1. isolated neutral S–Ge diatomic system, lowest-lying state found, classical elastic scattering, repulsive part of the interaction, vs. relative kinetic energy: scalar-relativistic PBE0 (remark: not checked against measurements) momentum-transport cross section for collisions at 100 eV 3.36 Å², momentum-transport cross section for collisions at 300 eV 1.95 Å², momentum-transport cross section for collisions at 1000 eV 1.00 Å², momentum-transport cross section for collisions at 3000 eV 0.475 Å²
2. MIM structure with a monoclinic HfO2(010) dielectric, TiN(001) electrodes and 7.5 × 10¹⁴ cm⁻² of excess O, model's 12 O atoms bonded to two Hf and one Ti in the monoclinic HfO2(010) in a stack: PBEsol on r2SCAN geometries (remark: atoms' shifts narrowly missed their lab check; one small model of the interface; the shift's zero is unsure by a few tenths of an eV) mean ΔEB(O 1s) (initial state, relative to mean EB at 3–5.5 Å from the metal in monoclinic HfO2(010)) -0.12 eV, lower end of the range of initial-state O 1s binding-energy shifts, relative to the line averaged over the region of monoclinic HfO2(010) lying 3 to 5.5 Å from the metal -0.29 eV, maximum O 1s BE shift without core-hole screening, w.r.t. the mean for the region of m-HfO2(010) lying 3 to 5.5 Å from the metal 0.10 eV
3. aqueous cleavage of the As-O bond of As(OH)2-OAs(OH)2 (a cluster model of the native oxide of a III-V compound of As) by HF, microsolvated by 3 additional H2O, c(etchant) = 1 mol/L, direct path without an adduct: r2SCAN-D4/SMD//B3LYP-D4 (remark: this method missed its lab check) Gibbs energy of activation at 25 °C taken as the largest increase from the reactants or any preceding minimum 59.7 kJ mol⁻¹, log10 of the Eyring rate constant per bond (s⁻¹) at 25 °C and 1 M etchant 2.3
4. Rh(acac)(CO)2/N2H4 thermal ALD process for Rh on Rh(211), doses: 10 Pa for 2 s then 100 Pa for 10 s, with 5 s purges, acac: acetylacetonate: a mean-field microkinetic model on rev-vdW-DF2 (worse than guessing on published processes) (remark: this model missed its lab check; every site acts as a step edge in the model; the precursor already loosens a ligand as it lands; the model has no sink for the precursor's carbon, so any that stays limits growth; self-limited growth) net number of Rh atoms deposited per unit area per cycle at 400 °C 3.0 atoms/nm²